{"compound": "Ba3Sc2IrO9", "space_group": "P-3m1", "method": "r2SCAN, with HSE06's ε∞", "top of the phonon spectrum at Γ with the LO–TO correction applied [cm^-1]": 782, "refractive index for light polarised along the slowest principal axis": 2.25}